Computed values

r²SCAN gives MgPt (P4/mmm) a hyperbolic spectral bandwidth Δ(ħω) of 0.00 eV and a mean imaginary dielectric constant ε₂ due to interband transitions at wavelengths of 800 to 2500 nm of 23.
r2SCAN+rVV10 predicts that monoclinic Cr1 Rh1 Te4 (P2/m) has a single-crystal elastic constant C46 of 9.3 GPa.